{"compound": "rhombohedral Cs1 K3 S1 Se1", "space_group": "R3̄m, no. 166", "method": "G0W0 with the Bethe-Salpeter equation (from r²SCAN)", "lowest zero-momentum exciton energy EX (G0W0/BSE) [eV]": 3.38, "calculated exciton binding energy included in the optical gap [eV]": 0.56}
{"compound": "orthorhombic Al2 In1 P3", "space_group": "Cmc2₁, no. 36", "method": "G0W0 with the Wannier-Mott model (from r²SCAN)", "remark": "with the binding by the Wannier-Mott model", "lowest zero-momentum exciton energy EX (G0W0/BSE) [eV]": 2.97}
{"compound": "zinc-blende BP", "space_group": "F-43m", "method": "G0W0 with the Wannier-Mott model (from r²SCAN)", "remark": "with the binding by the Wannier-Mott model", "lowest zero-momentum exciton energy EX (G0W0/BSE) [eV]": 4.49}
{"compound": "BeMoO4", "space_group": "I-4", "method": "G0W0 with the Bethe-Salpeter equation (from r²SCAN)", "lowest zero-momentum exciton energy EX (G0W0/BSE) [eV]": 4.48, "calculated exciton binding energy included in the optical gap [eV]": 2.85}
{"compound": "Al4Sb3As", "space_group": "P-43m", "method": "G0W0 with the Wannier-Mott model (from r²SCAN)", "remark": "with the binding by the Wannier-Mott model", "lowest zero-momentum exciton energy EX (G0W0/BSE) [eV]": 1.82}
{"compound": "cubic Ca3 Cd1 O4", "space_group": "Pm3̄m, no. 221", "method": "G0W0 with the Bethe-Salpeter equation (from r²SCAN)", "lowest zero-momentum exciton energy EX (G0W0/BSE) [eV]": 3.73, "calculated exciton binding energy included in the optical gap [eV]": 0.21}